{"compound": "ZrTiCu₂Si₄", "space_group": "P4mm, #99", "method": "r2SCAN meta-GGA", "lattice parameter along the a axis [Å]": 3.631, "c-axis length [Å]": 8.813, "D_calc [g/cm^3]": 5.408, "nearest-neighbor distance averaged over all atoms [Å]": 2.508, "average nearest-neighbor distance around Zr (CN = 12) [Å]": 2.875}
{"compound": "Fe₂Co₃Pt₅", "space_group": "P4/mmm, #123", "system": "substitutional Ir on the Pt site (site 1 of 3), 5% Ir", "method": "DFT (PBEsol)", "lattice parameter along the a axis [Å]": 2.671, "c-axis length [Å]": 18.41, "average nearest-neighbor distance at the 12-coordinate dopant site [Å]": 2.614, "atomic volume change ΔΩ/Ω_0 [%]": -0.140}
{"compound": "aluminum diboride", "space_group": "P6/mmm, #191", "method": "r2SCAN meta-GGA", "lattice parameter along the a axis [Å]": 2.994, "c-axis length [Å]": 3.259, "experiment": "a = 3.009, c = 3.262 Å (AlB2 type)"}
{"compound": "Mo4CdGeC2", "space_group": "Amm2", "method": "r2SCAN meta-GGA", "lattice parameter along the a axis [Å]": 13.30, "b-axis lattice constant [Å]": 3.104, "c-axis length [Å]": 5.375, "D_calc [g/cm^3]": 8.870, "nearest-neighbor distance averaged over all atoms [Å]": 2.289, "average nearest-neighbor distance around Cd (CN = 12) [Å]": 3.063}
{"compound": "Ga₂PbBr₆", "space_group": "R3, #146", "method": "r²SCAN+D3(BJ)", "lattice parameter along the a axis [Å]": 6.861, "c-axis length [Å]": 22.06, "D_calc [g/cm^3]": 4.576, "nearest-neighbor distance averaged over all atoms [Å]": 2.466, "average nearest-neighbor distance around Ga (CN = 4) [Å]": 2.391}
{"compound": "bismuth monobromide", "space_group": "P1̄, #2", "method": "r²SCAN+D3(BJ)", "lattice parameter along the a axis [Å]": 4.247, "b-axis lattice constant [Å]": 7.084, "c-axis length [Å]": 19.59}
{"compound": "TiTaCo₂Al₄", "space_group": "P4mm, #99", "system": "substitutional Zn on the Al site (next to 4 Co and 4 Ti), 25% Zn", "method": "r2SCAN meta-GGA", "lattice parameter along the a axis [Å]": 3.842, "c-axis length [Å]": 7.706, "average nearest-neighbor distance at the 8-coordinate dopant site [Å]": 2.627, "atomic volume change ΔΩ/Ω_0 [%]": -1.146}
{"compound": "TaNbWMo", "space_group": "Cmmm, #65", "method": "r2SCAN meta-GGA", "lattice parameter along the a axis [Å]": 6.450, "b-axis lattice constant [Å]": 12.90, "c-axis length [Å]": 3.225, "D_calc [g/cm^3]": 13.71, "nearest-neighbor distance averaged over all atoms [Å]": 2.789, "average nearest-neighbor distance around Nb (CN = 8) [Å]": 2.790, "experiment": "TaNbWMo (bcc, Im-3m): density = 13.75 g/cm³ (as-cast, near-equiatomic)"}
{"compound": "Sr₂MgIr₄Sb₃", "space_group": "C222, #21", "system": "substitutional Pt on the Ir site (site 1 of 3), 1 in 12", "method": "r2SCAN meta-GGA", "lattice parameter along the a axis [Å]": 6.234, "b-axis lattice constant [Å]": 6.215, "c-axis length [Å]": 11.12, "average nearest-neighbor distance at the 4-coordinate dopant site [Å]": 2.687, "atomic volume change ΔΩ/Ω_0 [%]": 0.501}
{"compound": "AgCu2Sn4", "space_group": "R-3m", "method": "r2SCAN meta-GGA", "lattice parameter along the a axis [Å]": 4.369, "c-axis length [Å]": 27.12, "D_calc [g/cm^3]": 7.886, "nearest-neighbor distance averaged over all atoms [Å]": 2.711, "separation of the closest pair of atoms [Å]": 2.676}
{"compound": "Mg₈Au₃Sn₂", "space_group": "Cmmm, #65", "method": "r2SCAN meta-GGA", "lattice parameter along the a axis [Å]": 9.206, "b-axis lattice constant [Å]": 13.67, "c-axis length [Å]": 4.601, "D_calc [g/cm^3]": 5.865, "nearest-neighbor distance averaged over all atoms [Å]": 2.818, "separation of the closest pair of atoms [Å]": 2.799}
{"compound": "Zn₃SSeTe", "space_group": "Pm, #6", "system": "substitutional As on the Te site (site 1 of 2), 1 in 4", "method": "r2SCAN meta-GGA", "lattice parameter along the a axis [Å]": 7.051, "b-axis lattice constant [Å]": 3.928, "c-axis length [Å]": 9.924, "average nearest-neighbor distance at the 4-coordinate dopant site [Å]": 2.411, "atomic volume change ΔΩ/Ω_0 [%]": -2.350}